compound  symmetry  system  theory  remark  formation enthalpy [eV]
Zr₂TiSnN₄Cl₄  No. 42  neutral Zr self-interstitial, 36-atom supercell, elemental reference states  r2SCAN+rVV10  -  -0.99
ordered Ge₀.₅Si₀.₅O₂  No. 20  neutral Si monovacancy, 24-atom supercell, elemental reference states  PBE  -  14.00
Nb₃Ti₅Si₈  No. 65  neutral Nb monovacancy (next to 2 Nb, 8 Si and 2 Ti), 32-atom supercell, elemental reference states  r2SCAN  -  1.83
LuInScAlO₆  No. 146  neutral In on the Al site, 40-atom supercell, elemental reference states  PBEsol  -  3.95
body-centered cubic Nb  -  neutral H interstitial defect, 32-atom supercell, elemental reference states  PET-OMAD-S (machine-learned potential)  -  -0.39
orthorhombic InS  Pnnm  neutral In vacancy, 32-atom cell, In-rich  PBEsol  -  3.27
ordered W₀.₅Mo₀.₅Se₁.₅Te₀.₅  No. 156  neutral Se monovacancy (site 6 of 6), 36-atom supercell, elemental reference states  MACE-MPA-0 (machine-learned potential)  doubtful: it includes the strain energy of another functional's geometry  2.75
KSn2Cl5  Fmmm  neutral Cl vacancy (4-fold site), 32-atom cell, from the pure elements  PBE  doubtful: the cell's symmetry or starting geometry may have kept it from a lower structure  3.21
TiVO4  Cmmm  neutral O vacancy (next to 2 Ti and 1 V), 24-atom cell, from the pure elements  LDA  doubtful: it includes the strain energy of another functional's geometry  4.98
ZnSe  P6422  neutral Se interstitial, 24-atom cell, Zn-rich  PET-OMAD-S+D3(BJ) (machine-learned potential)  -  2.80
SnC  No. 186  neutral Sn on the C site (site 1 of 3), 48-atom simulation cell, Sn-rich chemical potentials  PBE+D3(BJ)  doubtful: it includes the strain energy of another functional's geometry  4.93
orthorhombic PtSi  Pnma  neutral Si-on-Pt antisite, 32-atom cell, Pt-rich  PET-MAD-S 1.6 (machine-learned potential)  -  4.26
Zr₂CN  No. 166  neutral N monovacancy, 28-atom supercell, elemental reference states  PBEsol  -  3.18
rock-salt HfN  -  neutral N self-interstitial, 32-atom simulation cell, N-rich chemical potentials  SevenNet-l3i5 (machine-learned potential)  -  2.27
ordered AlP₀.₂₅As₀.₇₅  No. 38  neutral Al self-interstitial, 64-atom supercell, elemental reference states  r2SCAN  -  3.83
CsCl-type LuAu  -  neutral Lu on the Au site, 32-atom simulation cell, Au-rich chemical potentials  PET-OMat-S (machine-learned potential)  -  4.17
ordered In₀.₅Ga₀.₅S₀.₅Se₀.₅  No. 160  neutral In monovacancy, 28-atom supercell, elemental reference states  LDA  doubtful: it includes the strain energy of another functional's geometry  2.64
Na6AuCuO4  Cmmm  neutral Na vacancy (site 2 of 4), 48-atom cell, from the pure elements  r2SCAN  doubtful: it includes the strain energy of another functional's geometry  2.88
InGaAl2N4  Cm  neutral Ga interstitial, 32-atom cell, from the pure elements  SevenNet-0+D3(BJ) (machine-learned potential)  -  5.36
ordered LiTa₀.₅Nb₀.₅O₃  No. 146  neutral Li monovacancy (site 1 of 2), 40-atom supercell, elemental reference states  r2SCAN  -  5.56
ordered PbSn₂Se₁.₅Te₁.₅  No. 10  neutral Te on the Pb site (next to 2 Se and 4 Te), 24-atom supercell, elemental reference states  LAK  -  1.41
Ru4Ge3C  R3  neutral Ru vacancy (site 1 of 2), 32-atom cell, from the pure elements  PET-OMat-S (machine-learned potential)  -  0.82
InAl₂N₃  No. 156  neutral Al monovacancy (site 3 of 4), 48-atom supercell, elemental reference states  r2SCAN  -  9.25
ordered Ta₀.₂₅Nb₀.₇₅N  No. 8  neutral N monovacancy (next to 4 Nb and 2 Ta), 24-atom supercell, elemental reference states  r2SCAN  -  4.95
Ge₂Sb₂Te₅  No. 8  neutral Sb on the Ge site (site 2 of 2), 36-atom supercell, elemental reference states  LDA  doubtful: it includes the strain energy of another functional's geometry  -0.04
ordered TaW₀.₅Mo₀.₅P₂  No. 38  neutral Ta monovacancy (site 1 of 2), 24-atom supercell, elemental reference states  r2SCAN  -  3.49
Zr3TiC4  Pm-3m  neutral Zr vacancy, 32-atom cell, from the pure elements  PBEsol  -  9.35
TaSnS₄  No. 164  neutral Sn on the S site (next to 3 Ta), 24-atom supercell, elemental reference states  PBE+D3(BJ)  -  2.49
PdTaNbS6  Cm  neutral S vacancy (site 2 of 6), 27-atom cell, from the pure elements  PBE+D3(BJ)  -  2.75
MgCdS2  R-3m  neutral Mg-on-Cd antisite, 28-atom cell, from the pure elements  LAK  doubtful: it includes the strain energy of another functional's geometry  -1.72
ordered Hg₀.₇₅Zn₀.₂₅Se₀.₅Te₀.₅  No. 1  neutral Zn monovacancy, 32-atom supercell, elemental reference states  WC  doubtful: it includes the strain energy of another functional's geometry  1.76
B1 TiC  -  neutral C self-interstitial, 32-atom simulation cell, Ti-rich chemical potentials  PBEsol  -  4.79